| compound | case | functional | remark | Arrhenius activation energy E_a with the adsorbed state as initial state, T = 250 °C [eV] | log10 A (s⁻¹), reaction from the adsorbed state, 250 °C | log10[k(250 °C)/s⁻¹] for the adsorbed precursor state reacting | common logarithm of the rate coefficient for the reverse process (per second) at 250 °C | base-10 logarithm of the reactive sticking coefficient, 250 °C |
|---|---|---|---|---|---|---|---|---|
| amorphous SiO2 surface bearing 4.1 OH groups per nm² | reaction Mo(CO)6 → Mo(CO)5* + CO, 1.45 nm² surface unit cell, gas-phase pressure of 10 Pa | transition-state theory on r2SCAN+rVV10 | this method missed its lab check on sticking probabilities; one patch of a glass that a learned potential made; the slab has a lower form | 1.11 | 13.3 | 2.5 | 9.4 | -8.8 |